Within rev-vdW-DF2, an ordered monolayer of the phosphonic acid C8H19O3P (R-PO(OH)2 → RPO3H* + ½ H2, R = octyl) on clean Ru(101̄0) (surface density 3.49 molecules per nm², 2 in each cell) (remark: this kind of calculation missed its lab check) is found to have a coating thickness t (highest atom of the surface before coating to highest atom of the monolayer, H ignored) of 9.3 Å.
Within rev-vdW-DF2, an ordered monolayer of the alcohol C12H26O (R-OH → RO* + ½ H2, R = dodecyl) on clean Ir(111) (surface density 3.93 molecules per nm², 1 in each cell) (remark: this kind of calculation missed its lab check) is found to have a coating thickness t (highest atom of the surface before coating to highest atom of the monolayer, H ignored) of 11.9 Å.